First-principles data

With SevenNet-l3i5 (machine-learned potential), we obtain for Tb2B in R-3m (remark: doubtful: it relaxed to a cell whose proportions differ from the given one's by over 8%) a formation energy from the elements of 0.05 eV/atom.

With MACE-MPA-0 (machine-learned potential), we obtain for HfTi3P2 in I4mm a formation energy from the elements of -1.07 eV/atom.

Calculations on NbRu2Ti in Fm-3m with AM05+SOC yield a formation energy from the elements of -0.45 eV/atom.

With PET-MAD-S 1.6 (machine-learned potential), we obtain for Rh2CuGa in Fm-3m a formation energy from the elements of -0.43 eV/atom.

Calculations on ZrSn2Se6 in C2/m with optB86b-vdW (remark: doubtful: it includes the strain energy of another functional's geometry) yield a formation energy from the elements of -0.65 eV/atom.

With r²SCAN, we obtain for Cd2PbZnSe4 in I-42m a formation energy from the elements of -0.67 eV/atom.

With MS2, we obtain for strontium hexafluorozirconate (SrZrF6) in P312 (remark: doubtful: it includes the strain energy of another functional's geometry) a formation energy from the elements of -3.76 eV/atom.

With r²SCAN, we obtain for AgCu2AsS4 in Pmn21 a formation energy from the elements of -0.26 eV/atom.

With vdW-DF2, we obtain for ordered NiGa0.5Al0.5 in P63/mmc a formation energy from the elements of -0.38 eV/atom.

Calculations on CaYSeS in R3m with r²SCAN+SOC yield a formation energy from the elements of -2.26 eV/atom.

With optB86b-vdW, we obtain for SrMgTiPt2 in I-4m2 a formation energy from the elements of -0.76 eV/atom.

Calculations on Ag2GeS2Se in Cmc21 with optB86b-vdW (remark: doubtful: it includes the strain energy of another functional's geometry) yield a formation energy from the elements of -0.23 eV/atom.